Q: What does r2SCAN+rVV10 give for monoclinic Ni3Sb4 (space group #10) (spin-paired calculation)?
A: The volume is 19 Å^3/atom.

Task: estimate the r2SCAN meta-GGA result for orthorhombic Ge2MoN4 (space group #74).
Answer: formation energy -0.1 eV per atom